First-principles data

amorphous multicomponent oxide with In, Ga and Zn cations in a mole ratio of 3:2:1, In atom (bonded to 5 O; to 6 O without the defect; 2.58 Å from the defect) at an O vacancy with two H 2.1 and 4.1 Å away (charge +2; as one H on metal and a hydroxyl; the missing O was bonded to 1 In and 2 Ga; the metals nearest to the vacant site are Ga at 2.4 Å, In at 2.5 Å, Ga at 2.6 Å, In at 3.2 Å and In at 3.3 Å) by HSE06 on r2SCAN geometries (remark: such values missed their lab check, which had only other elements; a learned potential made the glass) => ¹¹⁵In nuclear quadrupole coupling constant (C_Q) -163 MHz
clean GaAs(110), surface Ga atom (bonded to 2 As, and to O of the adsorbate; 0.5 Å below the adsorbate-free surface's top heavy atom) beside reacted H2O2 (split into H2O (on Ga) and O (on As and Ga)), coverage 0.74 per nm² by r2SCAN ΔSCF on r2SCAN+rVV10 geometries (remark: its lab check passed, but had no case like this; its calibration, in a metal, may not carry over; other products may be lower) => Ga 2p3/2 binding energy (referenced to the vacuum level of the adsorbate-free surface, calibrated to one measured line) 1122.31 eV
a-InGaO (In:Ga = 3:1), H atom (neighbours In at 1.79 Å (which has 4 O), In at 1.88 Å (5 O); nearest O at 2.51 and 2.52 Å) at interstitial H (charge -1; as H on metal; nearest metals In at 1.8 Å, In at 1.9 Å, In at 3.0 Å, In at 3.1 Å and In at 3.1 Å) by r2SCAN (remark: such values missed their lab check, which had only other elements; a learned potential made the glass; usually not the lowest form at this charge) => electric quadrupole coupling constant C_Q of the ²H nucleus 0.074 MHz, η (EFG) 0.15
surface-fluorinated α-Al2O3(0001), 15.3 F nm⁻², reaction Al(NH2)2* + F* + NH3(g) → Al(NH2)3* + HF(g) at a top Al atom (originally bonded to 3 O and 3 F), 1.37 nm² cell by HSE06-D3(BJ)//r2SCAN+rVV10 (remark: not checked against measurements; a state may be metastable) => reaction energy of the ligand's uptake 0.88 eV
vacancy on the Si sublattice at the Mo/Si-terminated (103) facet of MoSi2 (C11b), ideal cut by r2SCAN (remark: not checked against measurements; may include the magnetism of the slab's underside; uses lower magnetic states in which it wasn't relaxed; this ideal face wouldn't be stable in equilibrium) => Vineyard prefactor for hopping across [010] 99 THz, magnitude of the imaginary mode frequency at the saddle point for the hop across [010] 2.3 THz
the gas-phase ligand exchange HfH3(CH3O) + SiH4 → HfH4 + SiH3OCH3 by CCSD(T)//ωB97X-D3(BJ) (remark: not checked against measurements) => H(products) − H(reactants) at 298 K 147.8 kJ/mol
RuCp2 adsorbed on bare C54-TiSi2(001), coverage 0.64 per nm², intact by r2SCAN+rVV10 (remark: not checked against measurements; partly dissociated, with a bond stretched by over 18%; the thin slab distorts; the surface is metastable, as it has a lower form; a bond of the surface opens) => adsorption energy (negative if bound) -2.59 eV
amorphous Ta2O5 surface at a coverage of 4.7 OH per nm², surface O atom (bonded to H and Ta, and to Hf of the adsorbate; donating an H bond to O; 1.1 Å below the adsorbate-free surface's top heavy atom) beside the adsorbed product of the step O-Hf(NEtMe)3* + H2O → O-Hf(NEtMe)2(OH)* + HNEtMe (earlier: Hf(NEtMe)4 binds at O-H and loses NEtMe as HNEtMe), coverage 0.79 per nm² by HSE06 ΔSCF on r2SCAN+rVV10 geometries (remark: its lab check passed, but had no case like this; one small patch, and a learned potential made the glass; the surface is metastable, as it has a lower form; the product may have lower forms) => O 1s binding energy (referenced to the vacuum level of the adsorbate-free surface, calibrated to one measured line) 536.40 eV, binding energy offset of the oxygen 1s photoemission peak from the substrate's own peak 1.09 eV
a-InGaO (In:Ga = 1:2), Ga atom (with a share of the trapped electrons; neighbours O at 1.84, 1.89 and 1.94 Å; nearest metal In at 2.55 Å; 1.39 Å from the defect) at an O vacancy (charge 0; the missing O was bonded to 2 In and 1 Ga; nearest metals Ga at 1.4 Å, In at 2.1 Å, In at 2.5 Å, Ga at 2.9 Å and Ga at 3.3 Å) by r2SCAN ΔSCF (remark: not checked against measurements; a learned potential made the glass) => Ga 2p binding energy relative to the average for gallium in the defect-free film -0.47 eV
H2 on the Rh(211) surface at a hexafluoroacetylacetonate precoverage of 2.2 nm⁻², 1.78 nm² cell, hfac: hexafluoroacetylacetonate by RPBE//rev-vdW-DF2 (remark: the same calculation in rev-vdW-DF2 missed its lab check on clean surfaces; it may split as it lands; the search may have missed a lower arrangement of the layer) => adsorption energy E_ads (negative = bound) 0.12 eV
Si0.5Ge0.5(100)-(2×1) with one H per dimer atom and 3.3 Cl per nm² substituted for H, recoil ejection of SiCl from the surface, kick along the outward normal to the group SiCl as a whole, which has 3 Si-Ge bonds to the surface and whose Si lies 1.93 Å below the highest atom, 1.22 nm² cell at 0 K by r2SCAN molecular dynamics (remark: not checked against measurements; the threshold for a recoil of one of its atoms alone could be quite different) => E_th for recoil ejection 7.84 eV, threshold recoil energy normalized to the frozen-atom removal energy 1.34
F⁻-mediated splitting of Si(OH)2F-OSiH3 (SiO2 model cluster) at its Si–O bond under aqueous conditions, no further explicit waters, etchant at 1 mol/L, associative path by LC-ωPBE-D3(BJ)/SMD//B3LYP-D4 (remark: this method missed its lab check; the change with temperature is unreliable; with so few waters the barrier may be far off) => lg(k/s⁻¹) per bond from Eyring theory at 80 °C and c(etchant) = 1 mol/L 1.8